We ran r2SCAN with HSE06 band edges on the point defect B_Si in MgSiSr [Pnma] (in the growth that favours it most) and found that its ΔH_f (E_F = E_VBM + E_g/2) is 2.12 eV.
When a random alloy of Bi1.25Ir0.75Te3 [R-3m] is calculated with r2SCAN+rVV10, the volume per atom is 30.8 Å³/atom.
We ran DFT (r2SCAN) on the (312) Rh5Sb5Ta4 surface [I-4] (top layer Rh, then Ta4Rh3Sb4, from the bulk band edges) and found that its electron affinity χ is 3.65 eV.
We ran r2SCAN+rVV10 with HSE06 band edges on the point defect V_Mg in MgPS2Se [C2/m] (in the growth that favours it most) (remark: further charges may be stable) and found that its ΔH_f (E_F = E_VBM + E_g/2) is 0.52 eV.
We ran r2SCAN+rVV10 with HSE06 band edges on the point defect V_H in C18H15CrNO3 [P-1] (site 2i at 0.18 0.81 0.85) (remark: further charges may be stable) and found that its zero-phonon transition energy for hole capture by the q = -1 defect is 3.20 eV, its structural relaxation energy after a defect of charge -1 captures a hole is 0.67 eV, its average phonon energy for hole capture in charge state -1 is 132 meV, its classical barrier for nonradiative hole capture in charge state -1 is 2.41 eV, its photoluminescence peak energy for radiative recombination of a valence-band hole with the defect in charge state -1 is 2.54 eV and its emission FWHM at 300 K for hole capture in charge state -1 is 0.70 eV.
We ran DFT (r2SCAN) on the (110) Pd3Zn5 surface [Cmmm] (top layer half a layer of Zn, then Pd) and found that its Zn surface-atom displacement along the outward normal, referenced to the slab center is -0.20 Å.
We ran hybrid DFT (HSE06) on the (211) Ag3Ge3P6Sn2 surface [I-43m] (top layer Ag, then 2 Sn, from the bulk band edges) and found that its valence band maximum below the vacuum level is 5.14 eV.
When the point defect C_N in Ba5N6Si2 [P212121] (site 4a at 0.06 0.82 0.39) is calculated with r2SCAN with HSE06 band edges, the trap level E_t − E_v (2+/3+) is 0.35 eV, the trap depth E_c − E_t (2+/3+) is 2.13 eV, the trap level E_t − E_v (-/0) is 1.54 eV and the trap depth E_c − E_t (-/0) is 0.93 eV.
We ran DFT (r2SCAN) on the (100) AlGd2Ge2 surface [C2/c] (top layer half a layer of Al, then Ge) and found that its surface energy γ is 1.12 J/m2.
When Nd on Zn's site in defect chalcopyrite ZnGa2Te4 [I-4] (in the growth that favours it most) is calculated with r2SCAN+rVV10 with HSE06 band edges, the ΔH_f (E_F = E_VBM + E_g/2) is 2.04 eV.
When niobium disulphide [P1] (layer: kind 2 of 3) is calculated with r2SCAN+rVV10, the geometric thickness of one layer (without vdW radii) is 3.05 Å, the relaxation strain of the exfoliated layer is 0.5 %, the bulk interlayer spacing is 6.09 Å and the shortest interlayer contact is 3.55 Å.
When the (111) AlCr3 surface [Pm-3n] (top layer half a layer of Al, then 3 Cr) is calculated with DFT (r2SCAN), the site-projected magnetic moment of the outermost Cr atoms is 3.50 μ_B.
When a nearest-neighbor Ga_i–S_O pair in monoclinic gallia is calculated with DFT (r2SCAN) (remark: S_O–Ga_i(+5) may not be converged), the metastable trap level E_t − E_v (4+/5+) is 0.44 eV.
We ran r2SCAN+rVV10 on the (010) surface of C8H10Cl2MnN4O2 [C2/c] (ending in 2 Cl over 4 H (out of C2H4N2), 2 H, 2 O (out of MnC2H2O2), MnC2H2 (out of MnC2H2O2), C2N2 (out of C2H4N2) and 2 C) and found that its site-projected magnetic moment of the outermost Mn atoms is 4.24 μ_B.
When the (100) Hf3NbO surface [Pm-3m] (top layer Hf2O, then HfNb) is calculated with DFT (r2SCAN), the electron work function is 3.19 eV.
We ran hybrid DFT (HSE06) on the (001) Ge2MgO5 surface [P-1] (top layer half a layer of GeO2, then O, from the bulk band edges) and found that its valence band maximum below the vacuum level is 8.39 eV.
When the (10-11) surface of Ba2Nb15O32 [R-3] (ending in half a plane of O over NbO3) is calculated with DFT (r2SCAN), the electron work function is 4.65 eV.
We ran r2SCAN+U on a substitutionally disordered alloy of V0.5Ti0.5O2 [C2/m] and found that its mean V–O NN distance is 1.92 Å and its mean Ti–O NN distance is 1.94 Å.
When a random alloy of Ga0.378Al0.622Sb [F-43m] is calculated with hybrid DFT (HSE06), the calculated VBM–CBM gap is 1.52 eV.
We ran hybrid DFT (HSE06) on a (1-10)-oriented surface of kermesite (antimony oxysulfide) [P-1] (top layer S, then half a layer of Sb, SbO and S, from the bulk band edges) and found that its valence band maximum below the vacuum level is 6.18 eV.
We ran r2SCAN with HSE06 band edges on the point defect Mg_Al in aluminum nitride [P42/mnm] (in the growth that favours it most) (remark: further charges may be stable) and found that its ΔH_f (E_F = E_VBM + E_g/2) is 0.68 eV.
We ran DFT (r2SCAN) on the (10-1) silver bichromate surface [P-1] (top layer O, then O and CrO, from the bulk band edges) and found that its valence band maximum below the vacuum level is 7.46 eV.
When the (10-11) Al3GaO6 surface [R-3] (top layer AlO, then O and AlO) is calculated with DFT (r2SCAN), the surface energy γ is 2.10 J/m2.
We ran hybrid DFT (HSE06) on the (10-10) Cd5Se4Te surface [P3m1] (top layer Cd5Se5, then Cd5Te2Se3, from the bulk band edges) and found that its electron affinity χ is 4.72 eV.
When the (10-14) GdNaSe2 surface [R-3m] (top layer GdNaSe2, then GdNaSe2, from the bulk band edges) is calculated with hybrid DFT (HSE06), the valence band maximum below the vacuum level is 5.56 eV.
When O vacancy in C18H6F6N2O4 [P21/c] (site 4e at 0.18 0.66 0.31) is calculated with r2SCAN+rVV10 with HSE06 band edges, the trap level E_t − E_v (-/0) is 2.66 eV and the trap depth E_c − E_t (-/0) is 0.74 eV.
We ran DFT (r2SCAN) on the (021) surface of AuAsO4 [C2/c] (ending in O over half a plane of Au and As, from the bulk band edges) and found that its valence band maximum below the vacuum level is 8.20 eV.
We ran DFT (r2SCAN) on the (013) CaLa3O4Se3 surface [Amm2] (top layer 2 O, then CaSe2 and, on the other side, top layer O, then O and Se) and found that its average surface formation energy is 0.60 J/m2 and its isotropic part of the mean tensile surface stress is 1.0 N/m.
When the (001) Mg2P4SiSn surface [I-4] (top layer half a layer of P, then MgSi, from the bulk band edges) is calculated with hybrid DFT (HSE06), the electron affinity χ is 3.91 eV.
When the point defect Ga_Si in GaLiO6Si2 clinopyroxene [C2/c] is calculated with r2SCAN with HSE06 band edges (remark: The perfect crystal gains by a distortion that a defect or a carrier set off in another calculation, so it is probably unstable at 0 K, and these numbers are for the undistorted form), the trap level E_t − E_v (-/0) is 1.46 eV and the trap depth E_c − E_t (-/0) is 5.06 eV.
When the point defect Ti_Ta in M'-type lutetium tantalate is calculated with r2SCAN with HSE06 band edges, the zero-phonon line (ZPL) for electron capture at q = 0 is 4.58 eV, the d_FC (electron capture, initial charge state 0) is 1.17 eV, the mean phonon energy E_ph for capture of an electron by the 0 charge state is 54 meV, the lower bound to the Huang-Rhys S factor for electron capture at a centre in charge state 0 is 21.5, the configuration-coordinate crossing-point barrier for electron capture by the 0 charge state is 2.50 eV and the E_em (radiative e⁻ capture, initial charge 0) is 3.41 eV.
When the (010) FeH8Mg2Na2 surface [Pbam] (top layer H, then NaH) is calculated with DFT (r2SCAN), the surface energy γ is 0.50 J/m2.